{"formula": "CaCu2F9Rb3", "sg": "P-3m1, trigonal", "xc": "r²SCAN", "formation energy per atom [eV atom⁻¹]": -2.79}
{"formula": "NiRh2Y3", "sg": "P4/mmm, tetragonal", "xc": "r²SCAN", "dip position in the reflection spectrum [nm]": 500, "reflectivity at the bottom of the spectral dip [%]": 36}
{"formula": "CaCl6CoCs2", "sg": "Fm-3m, cubic", "xc": "r²SCAN+U+rVV10", "V/N [A^3/atom]": 27.4}
{"formula": "NP2Ti6", "sg": "C2/m, monoclinic", "xc": "r²SCAN", "CIE 1976 lightness": 78, "color coordinate a*": 0.00, "b*": 3, "CIELAB chroma": 3}